With r2SCAN meta-GGA, we obtain for a rhenium dopant on a tungsten site in 2H-WSe2 (2H stacking, cell parameters taken from experiment, defect charge -1) an average net Bader charge of 6 selenium atoms at a distance of 2.5 Å from the defect centre of -0.48 e, an average net Bader charge of 2 tungsten atoms at a distance of 3.0 Å from the defect centre of 1.08 e, an average net Bader charge of 2 tungsten atoms at a distance of 3.3 Å from the defect centre of 1.12 e, an average net Bader charge of 2 tungsten atoms at a distance of 3.6 Å from the defect centre of 1.06 e, an average net Bader charge of 3 selenium atoms at a distance of 4.0 Å from the defect centre of -0.56 e and an average net Bader charge of 2 selenium atoms at a distance of 5.5 Å from the defect centre of -0.56 e.
Calculations on oxygen vacancy near the a-Y2O3/a-SiO2 interface (4.3 Å deep in amorphous Y2O3 measured from interface 1, site bonded to 3 Y atoms, Fermi level at its own VBM, O2 molecules as reservoir) with r2SCAN meta-GGA (remark: one site in one model; a lower structure may be missing; not checked against measurements) yield a formation energy of the defect with charge q = +2 of 0.03 eV.
Calculations on the gas-phase protolysis Cu(P(CH3)3)(acac) + CH3OH → Cu(P(CH3)3)(CH3O) + Hacac (Hacac: acetylacetone (enol), acac: acetylacetonate) with collision-limit rate theory on r2SCAN-D4//ωB97X-D3(BJ) (remark: the same calculation in ωB97M-V missed its lab check on rates; no saddle was found, and the real rate may be far lower) yield a log10 of an upper bound on the high-pressure-limit rate coefficient in cm³ molecule⁻¹ s⁻¹ at 100 °C of -19.5, a log10 of an upper bound on the high-pressure-limit rate coefficient in cm³ molecule⁻¹ s⁻¹ at 200 °C of -17.1, a log10 of an upper bound on the high-pressure-limit rate coefficient in cm³ molecule⁻¹ s⁻¹ at 300 °C of -15.5 and a log10 of an upper bound on the high-pressure-limit rate coefficient in cm³ molecule⁻¹ s⁻¹ at 400 °C of -14.4.
Calculations on a Zn atom (bonded to 3 O; to 4 O without the defect; 2.57 Å from the defect) at an O vacancy (charge +2; the missing O was bonded to 1 Ga and 3 Zn; nearest metals Zn at 2.2 Å, Ga at 2.2 Å, Zn at 2.2 Å, Zn at 2.6 Å and Ga at 3.2 Å) in amorphous In-Ga-Zn oxide (In:Ga:Zn = 2:1:3) with LAK on r2SCAN geometries (remark: such values missed their lab check; a learned potential made the glass; includes a lasting rearrangement of the glass) yield a ⁶⁷Zn quadrupolar coupling constant C_Q of 55.5 MHz.
Calculations on the etch step (*NH)Si(CH3)3 + HF(g) + H2O(g) → *NH2 + H2O(g) + SiF(CH3)3(g) (HF breaking the last Si-N back bond, with H2O as the proton's relay) on α-cristobalite SiO2(101) with 4.9 single silanols per nm² (1.63 nm² cell) with HSE06-D3(BJ)//r2SCAN+rVV10 (remark: not checked against measurements; a proton is already shared or passed in the adsorbed state) yield a simultaneous adsorption energy of both reactant molecules (below zero when bound) of -1.49 eV.
Calculations on C trapped at a vacancy of Ti in Ti2AlN [P63/mmc] (C next to 3 Al and 3 Ti) with r2SCAN meta-GGA yield a Bader charge on C of -2.84 e and a C Bader volume of 17.4 Å³.
With HSE06 hybrid DFT, we obtain for an arsenic dopant on an oxygen site in monoclinic ZrO2 (O site with 3 Zr ligands, mean bond length 2.09 Å, net spin moment 0 μB when the charge is +1 and 1 μB when it is 0, metastable geometry at charge +1) (remark: it has rearranged away from the named sites; one charge is never the lowest (negative U); the carrier changes its orbital on the way; from an extrapolated curve; such barriers missed their lab check, and real ones can be far lower) a classical electron capture barrier at charge +1 from the configuration coordinate diagram of 0.00 eV.
Calculations on a pair made of a tantalum dopant on a hafnium site and interstitial hydrogen in ordered Hf0.5Zr0.5O2 [#7] (0 charge state, polar o-phase, Hf and Zr ordered on alternate (001) planes) with r2SCAN meta-GGA yield an average net Bader charge of 3 oxygen atoms at a distance of 1.9 Å from the defect centre of -1.29 e, a QTAIM charge of a single O atom 2.0 Å away from the defect centre of -1.31 e, a QTAIM charge of a single Zr atom 2.6 Å away from the defect centre of 2.64 e, a QTAIM charge of a single O atom 2.8 Å away from the defect centre of -1.32 e, an average net Bader charge of 3 oxygen atoms at a distance of 2.9 Å from the defect centre of -1.31 e and a QTAIM charge of a single Zr atom 2.9 Å away from the defect centre of 2.67 e.
With r2SCAN meta-GGA, we obtain for a Ga atom (bonded to 4 O at 1.81 to 1.86 Å) in Ga-Zn-O in the amorphous phase (Ga:Zn at. ratio 5:1) (quenched, defect-free, sample ID 3) (remark: such values missed their lab check; a learned potential made the glass) a NQCC C_Q for Ga-71 of 12.9 MHz and an asymmetry η_Q of the quadrupole coupling tensor of 0.22.
Calculations on a single Ta adatom on hydroxylated monoclinic HfO2(-111), with 2.3 terminal OH and 2.3 bridging OH per nm² (any adsorbate–surface reaction included) with GGA-PBEsol (remark: the same calculation in r2SCAN+rVV10 missed its lab check; may include a change of the surface itself; it reacts with the surface, and a lower structure may well be missing) yield an atomic binding energy to the surface, referenced to the atom in vacuum (positive if bound) of 4.90 eV.
With ωB97M-V/SMD//B3LYP-D4, we obtain for the aqueous cleavage of the Si-O bond of Si(OH)3-OH by H3PO4 (4 further explicit waters, etchant at 1 mol/L, associative path) (remark: this method missed its lab check) a third-step (Si–O bond scission) transition-state electronic energy relative to the reactants at infinite separation of -18.3 kJ mol⁻¹ and an electronic energy ΔE of the product complex referenced to the free reactants of -49.7 kJ mol⁻¹.
Calculations on a pair made of silicon on the hafnium site and silicon on the hafnium site in hafnon (HfSiO4) (charge -2, atom: O with 1 Si at 1.58 Å and 1 Hf at 2.06 Å, 2.2 Å from the defect) with PBEsol ΔSCF on r2SCAN geometries (remark: such values missed their lab check) yield a change in oxygen 1s binding energy from its perfect-crystal value of -1.87 eV.
With r2SCAN+rVV10//rev-vdW-DF2, we obtain for the fragmentation of surface-bound AlH(CH3)2 into AlH(CH3) and CH3 adsorbates on Al-terminated Al3Ta(110) after preadsorption of 5.7 × 10¹⁴ I atoms/cm² (slab cell with a surface area of 1.4 nm²) (remark: the same calculation in rev-vdW-DF2 missed its lab check on clean surfaces' barriers; the layer rearranges into a higher form than its reference, and a lower one may exist; any barrier to entering the layer is left out; only an estimate, as no saddle converged; further bonds break past the saddle; the top lies below the separated reactants or products) a transition-state energy referenced to the vapour-phase reactant of -1.35 eV.
With r2SCAN meta-GGA, we obtain for F trapped at a vacancy of Si in ZrSi2 [Cmcm] (the lowest of the inequivalent Si sites, F next to 2 Zr and 3 Si, including the vacancy's formation, F taken from F2 gas, removed Si referred to the pure element) (remark: not checked against measurements) an energy of solution ΔE_sol (ZPE not included) of -1.98 eV and a dissolution energy including zero-point vibrational energy of -1.97 eV.
Calculations on the reaction GaCH3(g) + H* → GaH(CH3)* (insertion in a surface bond) at a surface Ge atom next to Ge on H-covered Si(001)-2×1 (2.36 nm² cell) with HSE06-D3(BJ)//r2SCAN+rVV10 (remark: not checked against measurements) yield a reactant adsorption energy (negative if bound) of -0.81 eV and an energy of reaction from isolated reactants to product of -1.56 eV.
Calculations on an ordered monolayer of the phosphonic acid C10H6F17O3P (R-PO(OH)2 → RPO3H* + H*, R = 1H,1H,2H,2H-perfluorodecyl, H* on a surface anion) on bare rutile SnO2(110) (3.11 molecules per nm², 2 per cell) with optB88-vdW on rev-vdW-DF2 geometries (remark: not checked against measurements; sensitive to the slab's thickness; a proton has passed between the heads, so the equation gives their average form) yield a reaction energy per molecule relative to the uncoated surface and gas-phase molecules (negative = favorable) of -4.34 eV.